Calculated properties

Within HSE06, H in an interstitial position next to an Al vacancy in 2H-AlN (charge 0, spin 1, about Cs symmetry, nucleus: Al with 4 N at 1.84 to 1.92 Å, 4.55 Å from the atom with the most spin) is found to have a quadrupole coupling eQVzz/h of ²⁷Al of -5.28 MHz, a field-gradient asymmetry η of 0.48, a net spin on the atom (in its Voronoi cell) of 0.002 electrons, a net s spin on the atom (in its PAW sphere) of -0.001 electrons and a net d spin on the atom (in its PAW sphere) of 0.002 electrons.